PBEsol gives rhombohedral Cd₅Mg₂Te₇ (R3m) a lowest zone-centre optic mode frequency (negative when imaginary) of 15.68 1/cm. CAM-B3LYP predicts that rhombohedral ILiNi₂O₆ (R3) has a lowest zone-centre optic mode frequency (negative when imaginary) of 173.7 1/cm. HSE06+D3(BJ) gives 1T-PtSe2 (P-3m1) (+0.75% shear strain between [11-20] and [0001]) (remark: doubtful: it relaxed to a cell whose proportions differ from the given one's by over 8%) a lowest zone-centre optic mode frequency (negative when imaginary) of 188.1 1/cm. r²SCAN predicts that D023 InPd₃ (under uniaxial strain of +1% in the [001] direction) has a lowest zone-centre optic mode frequency (negative when imaginary) of 98.01 1/cm.